harmonic transition-state theory on RPBE//rev-vdW-DF2 gives the dissociation of adsorbed HCOOH into adsorbed CHOH and O on C<sub>6</sub>H<sub>6</sub>-precovered Mo(110) (1.7 C<sub>6</sub>H<sub>6</sub> per nm²) (periodic surface cell of 1.75 square nanometres) (remark: the barrier may be too high, as the path starts above the reactants' lowest state; any barrier to entering the layer is left out) a log10 of the reaction probability per collision from the gas (300 °C, if the layer doesn't block it) of -2.6.